rev-vdW-DF2 gives Hf3STe5 (P3m1, #156) a N(E) within ~0.2 eV of EF of 0.258 states/eV per atom. WC predicts that Ta4W5 (P-3m1) has a N(E) within ~0.2 eV of EF of 0.618 states/eV per atom. HSE predicts that Pb3SeTe4Zn2 (R3m, #160) has a N(E) within ~0.2 eV of EF of 0.041 states/eV per atom. r²SCAN predicts that Ag3In2 (Fddd) has a N(E) within ~0.2 eV of EF of 0.307 states/eV per atom. AM05 gives Pd2Si (palladium silicide) (P-62m, #189) ((11-20)-plane biaxial strain: -3%) a N(E) within ~0.2 eV of EF of 0.201 states/eV per atom. GGA-PBEsol predicts that B2BaO6Sc (R-3, #148) (+1% strain applied along the [1-100] axis) has a N(E) within ~0.2 eV of EF of 0.562 states/eV per atom, an energy difference ΔE with respect to the unstrained lattice of 0.448 meV/atom and a uniaxial stress (tension positive) of 1.235 GPa. HSE predicts that Sr3Zn intermetallic (P4/mmm, #123) has a N(E) within ~0.2 eV of EF of 0.619 states/eV per atom and a mean Fermi velocity ⟨vF⟩ of 5.450 10⁵ m/s. r²SCAN gives Ge2MoSi4Ta2 (C222, #21) a N(E) within ~0.2 eV of EF of 0.215 states/eV per atom. optB88-vdW gives Au5Ag4Sb (P3m1) a N(E) within ~0.2 eV of EF of 0.264 states/eV per atom. r²SCAN+SOC gives V2MoGe2 (vanadium molybdenum germanide) (P4/mbm, #127) ((110)-plane biaxial strain: +1%) a N(E) within ~0.2 eV of EF of 0.809 states/eV per atom. WC gives ordered CdS0.4Se0.6 (I4/mmm, #139) (-3.6% strain applied along the [001] axis) a N(E) within ~0.2 eV of EF of 0.262 states/eV per atom, an energy difference ΔE with respect to the unstrained lattice of 12.38 meV/atom and a uniaxial stress (tension positive) of -5.456 GPa. rMS-RPBEl predicts that LaPtGa2 intermetallic (Cmmm, #65) ((010)-plane biaxial strain: -1.5%) has a N(E) within ~0.2 eV of EF of 0.526 states/eV per atom, an energy difference ΔE with respect to the unstrained lattice of 5.542 meV/atom and a mean in-plane stress (negative in compression) of -2.870 GPa. TM predicts that AlIn2N2P (P3m1) (+1.12% shear strain between [11-20] and [1-100]) has a N(E) within ~0.2 eV of EF of 0.106 states/eV per atom. r²SCAN gives rutile VO2 (P42/mnm) (+1.5% uniaxial strain along [110], other dimensions held) a N(E) within ~0.2 eV of EF of 0.468 states/eV per atom, a spin polarization ratio near the Fermi energy of 100 %, a maximum local spin moment of 1.149 μB, an energy difference ΔE with respect to the unstrained lattice of 3.218 meV/atom and a uniaxial stress (tension positive) of 7.301 GPa. GGA-PBEsol predicts that Sc6O (scandium oxide) (P-31m, #162) (-3.6% biaxial strain in (0001), no Poisson relaxation) has a N(E) within ~0.2 eV of EF of 1.452 states/eV per atom, an energy difference ΔE with respect to the unstrained lattice of 32.71 meV/atom and a mean in-plane stress (negative in compression) of -7.551 GPa. GGA-PBEsol gives Rh8Ge (rhodium germanide) (I4/mmm, #139) a N(E) within ~0.2 eV of EF of 1.464 states/eV per atom. r²SCAN predicts that tetragonal Ge2Mo has a N(E) within ~0.2 eV of EF of 0.157 states/eV per atom, a mean Fermi velocity ⟨vF⟩ of 4.256 10⁵ m/s, a G_Hill of 145.1 GPa, a Hill Young's modulus EH of 341.5 GPa, an elastic constant C11 of 329.4 GPa and an elastic constant C12 of 109.1 GPa. BEEF-vdW gives CoNi3Si4 (cobalt nickel silicide) (R3, #146) ((11-20)-plane biaxial strain: +3%) a N(E) within ~0.2 eV of EF of 0.325 states/eV per atom. AM05 gives Ta2Pb intermetallic (I4/mmm, #139) a N(E) within ~0.2 eV of EF of 0.428 states/eV per atom and a mean Fermi velocity ⟨vF⟩ of 5.309 10⁵ m/s. WC predicts that CGePb2 (R3m, #160) has a N(E) within ~0.2 eV of EF of 0.241 states/eV per atom and a mean Fermi velocity ⟨vF⟩ of 5.681 10⁵ m/s. HSEsol gives TiGa7 intermetallic (Fm-3m, #225) (cell parameters taken from TiAl7) a N(E) within ~0.2 eV of EF of 0.434 states/eV per atom. GGA-PBEsol predicts that Sr2ZnGa (R3m) has a N(E) within ~0.2 eV of EF of 0.958 states/eV per atom and a mean Fermi velocity ⟨vF⟩ of 3.180 10⁵ m/s. r²SCAN gives LaRu2CP (Cmcm) a N(E) within ~0.2 eV of EF of 0.332 states/eV per atom. r²SCAN predicts that C3Ge2Pb5 (P3m1, #156) has a N(E) within ~0.2 eV of EF of 0.272 states/eV per atom.